formula  system  theory  result
Si(111):H (1 H per top Si) + 5.2 HCl/nm²  recoil ejection of H from the surface, 4.203 eV H recoil perpendicular to and away from the surface, site 2.27 Å below the outermost atom, 1 H–Si surface bond, cell area 1.15 nm², 0 K, one run  r²SCAN molecular dynamics  atomic-sphere magnetic moment of the H at t = 39.58 fs 0.38 μ_B; atomic-sphere magnetic moment of the H at t = 48.86 fs 0.38 μ_B
hydroxylated m-HfO2 (-111) bearing 2.3 on-top OH/nm² and 2.3 bridge-bonded OH/nm²  recoil ejection of H from the surface, single recoil event of 5.892 eV, outermost H knocked outward at 0° to the surface normal, 1 H-O bond to the substrate, 1.31 nm² supercell at 0 K  r²SCAN molecular dynamics  atomic-sphere magnetic moment of the H at t = 1.69 fs 0.00 μ_B; atomic-sphere magnetic moment of the H at t = 3.93 fs 0.00 μ_B; atomic-sphere magnetic moment of the H at t = 8.69 fs 0.33 μ_B; atomic-sphere magnetic moment of the H at t = 16.61 fs 0.38 μ_B; atomic-sphere magnetic moment of the H at t = 24.5 fs 0.38 μ_B
GaAs(110) terminated by one OH per surface Ga atom and one H per surface As atom  recoil ejection of H from the surface, single recoil event of 6.189 eV, outermost H knocked outward at 0° to the surface normal, 1 H-O bond to the substrate, 1.35 nm² supercell at 0 K  r²SCAN molecular dynamics  atomic-sphere magnetic moment of the H at t = 1.63 fs 0.00 μ_B; atomic-sphere magnetic moment of the H at t = 3.69 fs 0.00 μ_B; atomic-sphere magnetic moment of the H at t = 7.06 fs 0.31 μ_B; atomic-sphere magnetic moment of the H at t = 12.51 fs 0.37 μ_B; atomic-sphere magnetic moment of the H at t = 19.84 fs 0.38 μ_B